1. LiNbRhAl (F-43m): DFT-r2SCAN (remark: doubtful: the gap is so narrow that the bands may be inverted) effective mass of electrons 0.24 m0
2. CO2 (Pbcn), at a pressure of 4.5 GPa: r²SCAN+rVV10 effective mass of electrons 0.86 m0
3. La2MoO6 (I-42m): rMS-RPBEl (remark: doubtful) effective mass of electrons 2.18 m0
4. B6NP5 (Pmm2), +3% equibiaxial strain in (001): DFT-PBEsol effective mass of electrons 0.44 m0